| Crystal | Symmetry | System | Method | Electronic DOS in a window of about ±0.2 eV centered on the Fermi energy [states/eV per atom] |
|---|---|---|---|---|
| Ca2 Cl3 O2 | No. 12 | -3% uniaxial strain along [100] | HSE | 0.309 |